Cd6Se5Br2 (I-4m2) | r²SCAN+D4 | calculated bandgap: 1.38 eV
F2 O5 Te3 (No. 4) | r²SCAN+rVV10 | static dielectric constant: 18.9
Ti3Cd2 (I4/mmm) | PBEsol with the coupling to phonons | Sommerfeld coefficient: 11.87 mJ/(mol K²)
Cu1 Na2 O4 Ta1 (No. 13) | DFT-r2SCAN | magnetic moment: 0.00 Bohr magnetons per atom
Sr4AlGe3 (Pmm2) | DFT-r2SCAN | ρ: 4.14 g/cm3 | energy above the convex hull of competing phases: 25 meV/atom | cohesive energy Ec: 3.43 eV/atom | Fermi-level density of states: 0.26 per eV per atom
Cd2 S1 Se1 (No. 26) | DFT-HSE06 | average volume per atom: 27.2 Å3/atom
B2 Cl1 La1 O4 (No. 2) | DFT-r2SCAN | static dielectric constant: 10.1
Hg3SiS2F6 (P-3m1) | r²SCAN+rVV10 | average volume per atom: 17.0 Å3/atom
Bi2I5Cl (Cm) | DFT-HSE06 | calculated bandgap: 3.01 eV
I6 Sn1 Sr2 (No. 166) | r²SCAN+rVV10 | E_f: -1.46 eV/atom
Hg2 In1 Nb1 S2 (No. 187) | r²SCAN+rVV10 | solar absorptance αs (flat surface): 40 % | localized surface plasmon resonance quality factor −ε1/ε2 at 633 nm: 0.22 | optical reflectivity at a wavelength of 633 nm: 60 %
Al2 Ce2 La3 Ru3 (No. 199) | a learned potential, Reuss's bound at 300 K, on a structure that the potential relaxed and DFT didn't | MLFF Reuss bound on the bulk modulus at room temperature: 70.3 GPa